| crystal | symmetry | method | result |
|---|---|---|---|
| orthorhombic Nd3ZnO | Cmcm, #63 | r²SCAN | lowest principal resistivity ρ_min at 300 K (phonon scattering only) 83.73 μΩ-cm |
| Ni7Sn8 | P2/m | r²SCAN | heat of formation -0.18 eV/atom |
| monoclinic InSeCl | P2_1/c, #14 | HSE06+D3 | heat of formation -0.96 eV/atom |
| cubic BaSrHfSnO6 | F-43m, #216 | r2SCAN+rVV10 | mass per unit volume 7.40 g cm⁻³; formation energy ΔEcp relative to the most competing phases 19 meV/atom; cohesive energy per atom 6.28 eV/atom |